Simulation summary

[optB88-vdW//rev-vdW-DF2] the reaction SiHCl3* → SiHCl2* + Cl* on Si-terminated tetragonal MoSi2(112) precovered with 16.9 Si per nm², 1.24 nm² cell (remark: the same calculation in rev-vdW-DF2 missed its lab check on clean surfaces' barriers; the surface itself rearranges; the layer rearranges into a lower form than its reference; the layer has a lower arrangement that the search missed; counts from the reactant's rearranged layer; the top may be too high, as its layer is in a higher form than the reactant's): activation energy (Ea) relative to the adsorbed reactant state = 0.62 eV
[r2SCAN+rVV10//rev-vdW-DF2] dissociation of Ir(acac)3* into Ir(acac)2* and acac* on Ir(111) with 7.4 preadsorbed Si atoms per nm², 1.61 nm² cell, acac: acetylacetonate (remark: the same calculation in rev-vdW-DF2 missed its lab check on clean surfaces' barriers; DFT didn't follow the whole path): activation energy (Ea) relative to the adsorbed reactant state = 1.48 eV, saddle-point energy with respect to the gaseous reactant = -1.28 eV
[r2SCAN+rVV10//rev-vdW-DF2] reaction Si2H6* → 2 SiH3* on Ru/Si-terminated CsCl-type RuSi(110) precovered with 14.4 Si per nm², 0.97 nm² cell (remark: the same calculation in rev-vdW-DF2 missed its lab check on clean surfaces' barriers; the surface itself rearranges): activation energy (Ea) relative to the adsorbed reactant state = 1.22 eV, reverse activation energy relative to the separately adsorbed products = 1.79 eV, saddle-point energy with respect to the gaseous reactant = 0.87 eV
[rev-vdW-DF2] surface reaction CH3CH_ads → CH3_ads + CH_ads at the Co/Si-terminated (110) surface of CoSi2 (remark: this method missed its lab check): activation energy (Ea) relative to the adsorbed reactant state = 2.03 eV